{"formula": "6H-zinc sulphide", "case": "-1.6% biaxial strain in the (0001) plane", "xc": "GGA-PBEsol", "calculated E_g^dir [eV]": 2.126, "measured": "unstrained ZnS (6H, P63mc): band gap = 3.84 eV"}